DFT results

Compound & Symmetry & Case & Theory & Remark & DOS within ~0.4 eV of E_F [states/eV per atom] \\
\hline
YCu7O12 & Im-3, no. 204 & - & HSE12 & doubtful: the cells may be in different spin or electronic states, so their differences needn't come from the stated change & 0.206 \\
ScNbBi & Fmmm, no. 69 & - & PBEsol & - & 0.751 \\
rock-salt ZrN & - & Li substituting for Zr, 6.25% Li doping & r2SCAN & - & 0.309 \\
TaNb4VN6 & R3, no. 146 & Ti substituting for vanadium, 1 out of 4 & r2SCAN+rVV10 & - & 0.237 \\